Simulation summary

## HfCuSn (P4/nmm)
DFT (r2SCAN) results
E_f: -0.2 eV atom⁻¹

## ordered BeS0.5Te0.5 (I-42d)
PET-OMat-S (machine-learned potential) results
E_f: -0.7 eV atom⁻¹

## BiSb3S4F4 (Pm)
rVV10 results
E_f: -1.3 eV atom⁻¹

## Ta2WSiC4 (P3m1)
hybrid DFT (HSE06) results
E_f: 0.2 eV atom⁻¹

## Cs4PdPtH4 (Cmmm)
hybrid DFT (HSE06) results
E_f: -0.3 eV atom⁻¹

## Mg2Mn5Se2Te5 (R3m)
SevenNet-0 (machine-learned potential) results
remark: not the ground state
E_f: -0.4 eV atom⁻¹

## CsBr2 (C2/m)
PET-MAD-S 1.6 (machine-learned potential) results
E_f: -1.5 eV atom⁻¹

## stannite-type AZTS
DFT (r2SCAN) results
E_f: -0.5 eV atom⁻¹

## Sc3AlC (Cmmm)
DFT (r2SCAN) results
E_f: -0.6 eV atom⁻¹

## ordered Sn0.5Ge1.5C (Cm)
SCAN results
remark: doubtful: it includes the strain energy of another functional's geometry
E_f: 0.6 eV atom⁻¹

## TaAu (P4/nmm)
RPA@r²SCAN results
E_f: -0.1 eV atom⁻¹

## Sc2RuAl (Fm-3m)
WC results
E_f: -0.5 eV atom⁻¹

## MgAl2F8 (C2/m)
rVV10 results
E_f: -3.6 eV atom⁻¹

## Sr3ZnIn2 (P4/mmm)
DFT (PBEsol) results
E_f: -0.3 eV atom⁻¹

## IrRuGe (P-62m)
DFT (r2SCAN) results
E_f: 0.0 eV atom⁻¹

## LuZrZn6 (P-6m2)
r²SCAN+D3(BJ)-ATM results
E_f: -0.3 eV atom⁻¹

## Ag2HgGeSe4 (I-42m)
hybrid DFT (HSE06) results
E_f: -0.1 eV atom⁻¹

## CsSnP (R3m)
MACE-MPA-0 (machine-learned potential) results
E_f: -0.3 eV atom⁻¹

## Mg2Ge4TeS2Se3 (Cm)
TM results
remark: doubtful: it includes the strain energy of another functional's geometry
E_f: -0.5 eV atom⁻¹

## Pd5Sn (R32)
DFT (PBEsol) results
E_f: -0.4 eV atom⁻¹

## Sr2Sc (I4/mmm)
hybrid DFT (HSE06) results
remark: doubtful: it includes the strain energy of another functional's geometry
E_f: 0.3 eV atom⁻¹

## AuCu3 (P63/mmc)
DFT (r2SCAN) results
E_f: 0.0 eV atom⁻¹
experiment: AuCu3 (phase not stated): formation enthalpy = -27.5 kJ/mol (298 K)

## ordered Li0.25Na0.75I (I-42m)
MS-B86bl results
remark: doubtful: it includes the strain energy of another functional's geometry
E_f: -1.3 eV atom⁻¹

## MgAl2Si2 (P-3m1)
LAK results
E_f: 0.0 eV atom⁻¹

## Pd2InTi (P4/mmm)
hybrid DFT (HSE06) results
E_f: -0.7 eV atom⁻¹

## Rb2InBiBr5Cl (P1)
DFT (PBEsol) results
E_f: -1.3 eV atom⁻¹

## ordered WS0.5Te1.5 (P-3m1)
rVV10 results
E_f: -0.1 eV atom⁻¹

## CsKScBiTe4 (P2/m)
DFT (LDA) results
E_f: -1.0 eV atom⁻¹

## MgAlBF8 (Cm)
PET-MAD-S 1.6+D3(BJ) (machine-learned potential) results
E_f: -3.5 eV atom⁻¹

## Ti2TaAu (Ama2)
BEEF-vdW results
E_f: -0.2 eV atom⁻¹

## RbLiZnS2 (C2/c)
PET-OMat-S (machine-learned potential) results
E_f: -1.1 eV atom⁻¹

## CdPbGe2P4 (I-4)
MS2 results
remark: doubtful: it includes the strain energy of another functional's geometry
E_f: 0.1 eV atom⁻¹